Q: What does DFT-LDA give for monoclinic MoWO6 in Pm (remark: doubtful)?
A: The conduction-band effective mass is 0.66 m₀.

Q: What does DFT (PBEsol) give for the (110) surface of TiSi in Fm-3m (7.1 Å film)?
A: The density of states within about 0.2 eV of the Fermi energy is 0.909 states/eV per atom.